{"formula": "interstitial H in amorphous In-Ga-Zn oxide (In:Ga:Zn = 2:1:2)", "xc": "r2SCAN", "remark": "a learned potential made the glass; not checked against measurements", "standard deviation over sites of the lowest single-hop barrier (charge +1, the proton moves to another O) [eV]": 0.22}